{"compound": "tetragonal IrO2 (iridium oxide)", "space_group": "P42/mnm, #136", "system": "phosphorus trapped by the iridium vacancy, P next to 6 O", "method": "r2SCAN", "minimum P-O distance [angstrom]": 1.77, "P–vacancy distance (vacancy on the nearest ideal Ir site) [angstrom]": 0.00}